When Fe5As4 (space group I4/m) is calculated with r2SCAN, the atomic volume is 14.7 Å^3/atom.
When Sr3Pd4Ge4 (space group Immm) is calculated with r2SCAN, the Sr 4d partial density of states at the Fermi level per eV per Sr atom is 0.34, the Pd 4d partial density of states at the Fermi level per eV per Pd atom is 0.26, the Ge 4s partial density of states at the Fermi level per eV per Ge atom is 0.029 and the Ge 4p partial density of states at the Fermi level per eV per Ge atom is 0.56.
When C8H10CdK2N2 (space group C2/c) is calculated with r²SCAN+rVV10, the C11 is 15.2 GPa, the C12 is 6.5 GPa, the C13 is 9.1 GPa, the C22 is 18.5 GPa, the C23 is 8.1 GPa and the C33 is 18.4 GPa.
We ran r2SCAN on ZrAg9 (space group C2/m) and found that its compression modulus is 108 GPa.
When In2Sb3 (space group R-3m) is calculated with r²SCAN+rVV10, the antimony 5p band centre (filled states only, Fermi level at zero) is -3.05 eV.
We ran r²SCAN+rVV10 shifted to the HSE06 gap on KGe3As3 (space group Pnma) and found that its zero-frequency electronic refractive index is 3.35, its electronic dielectric constant is 11.2, its refractive index n (λ = 589 nm) is 4.00, its long-wavelength refractive-index anisotropy is 0.332, its refractive-index anisotropy at 589 nm is 0.747 and its optical absorption edge at 1 μm⁻¹ (direct transitions only) is 1.42 eV.
We ran r2SCAN on Li3YBi2Se6 (space group C2/m) and found that its effective mass of electrons is 0.46 mₑ.
We ran r2SCAN on HfRh2Si2 (space group I4/mmm) and found that its average volume of hafnium atoms by Bader partitioning is 14.1 Å³, its average volume of rhodium atoms by Bader partitioning is 17.7 Å³ and its average volume of silicon atoms by Bader partitioning is 12.8 Å³.